Calculated properties

Formula & System & Method & Remark & Quadrupole coupling C_Q of ¹¹⁵In [MHz] \\
\hline
amorphous InGaZnO4 generated with a cooling rate of 270 K/ps & In atom (bonded to 5 O; to 4 O without the defect; 2.85 Å from the defect) at interstitial H (charge -1; as a hydroxyl; nearest metals Ga at 2.4 Å, In at 2.5 Å, Zn at 2.5 Å, In at 2.8 Å and In at 2.8 Å) & HSE06 on r2SCAN geometries & such values missed their lab check, which had only other elements; a learned potential made the glass; metals trap two of the electrons, and in HSE06 such forms are almost never as stable as charge +1; includes a lasting rearrangement of the glass & -104 \\
amorphous In-Ga-Zn-O (In:Ga:Zn = 2:1:2) & In atom (bonded to 4 O; 3.50 Å from the defect) at interstitial H (charge +1; as a hydroxyl; nearest metals Zn at 2.4 Å, Zn at 2.5 Å, In at 2.8 Å, Ga at 3.0 Å and In at 3.1 Å) & LAK on r2SCAN geometries & such values missed their lab check, which had only other elements; a learned potential made the glass & -178 \\